First-principles data

ferroelectric orthorhombic HfO2, Si at the Hf position neighboring Ti at the Hf position (Si_Hf–Ti_Hf), charge -1, C1 symmetry, atom: the defect's Si, with 6 O as neighbours by HSE06 at r²SCAN's lattice => highest single-atom vibrational wavenumber in a 96-site cell with one k-point and all other atoms frozen 528 cm⁻¹
the reaction CH3CH(CH3)OH* → CH3C(CH3)OH* + H* on Rh(111) precovered with 1.9 acac per nm², 1.57 nm² cell, acac: acetylacetonate by RPBE//rev-vdW-DF2 (remark: the barrier may be too high, as the path starts above the reactants' lowest state; the clean surface's cell may differ in width) => ΔE_TS relative to the clean surface (gas-phase reference for both) 0.50 eV
amorphous In-Zn oxide (In:Zn = 1:3), O atom (neighbours Zn at 1.97 Å (which has 4 O), Zn at 1.98 Å (3 O), Zn at 2.07 Å (4 O), In at 2.31 Å (5 O); 2.62 Å from the defect) at an O vacancy holding one H (charge +1; as H on metal; the missing O was bonded to 2 In and 2 Zn; nearest metals Zn at 1.9 Å, Zn at 2.2 Å, In at 2.4 Å, In at 2.4 Å and Zn at 3.1 Å) by r²SCAN ΔSCF (remark: not checked against measurements; a learned potential made the glass; without the cell's charged background, about 0.2 eV higher per unit of positive charge) => O 1s binding energy relative to the average for oxygen in the defect-free film 0.46 eV
α-cristobalite SiO2(101) with 4.9 single silanols per nm², etch step (*CH2)SiF3 + HF(g) + NH3(g) → *CH3 + NH3(g) + SiF4(g) (HF breaking the last Si-C back bond, with NH3 as the proton's relay), 1.63 nm² cell by HSE06-D3(BJ)//r²SCAN+rVV10 (remark: the saddle covers only a later part of the step) => calculated E_gap (thin slab, incl. surface states, TS) 6.45 eV
wurtzite GaN (P63mc), Be on Ga's site next to Sc on Ga's site, charge -1 by r2SCAN => net atomic charge from Bader analysis for one N atom 1.1 Å from the center of the defect -1.79 e, net atomic charge from Bader analysis for one N atom 2.0 Å from the center of the defect -1.73 e, mean Bader charge per atom for 2 N atoms lying 2.7 Å from the defect center -1.67 e, mean Bader charge per atom for 2 Ga atoms lying 2.7 Å from the defect center 1.60 e, mean Bader charge per atom for 2 Ga atoms lying 2.8 Å from the defect center 1.59 e, mean Bader charge per atom for 2 N atoms lying 2.9 Å from the defect center -1.73 e
the reaction MoO2Br2* → MoO2Br* + Br* on Si-terminated tetragonal MoSi2(112) precovered with 6.5 CH3 per nm², 1.24 nm² cell by RPBE//rev-vdW-DF2 (remark: the surface itself rearranges; the layer rearranges into a higher form than its reference, and a lower one may exist; it may split as it lands; the layer has a lower arrangement that the search missed; the saddle has no imaginary mode on a rigid slab; may include a further rebuilding of the surface; the reactant is unbound in this method, so this means little) => forward activation barrier from the adsorbed reactant 0.41 eV
monoclinic ZrO2 (P21/c), Pt on Zr's site, net spin 0 μB at charge 0 and 1 μB at charge -1 by r2SCAN (remark: one charge is never the lowest (negative U); the host also self-traps holes; such values missed their lab check) => 0 K emission peak width (FWHM) for capture of a VBM hole by the -1 charge state 0.60 eV
wurtzite AlN (P63mc), C on N's site next to O on N's site, charge -1, spin 1/2, about Cs symmetry, nucleus: C with 4 Al at 1.89 to 1.90 Å, part of the defect, 3.57 Å from the atom with the most spin by DD-PBE0 on HSE06 geometries (remark: this charge is never the stable one) => ∫(ρ↑ − ρ↓) dV over the atom's Voronoi cell 0.004 electrons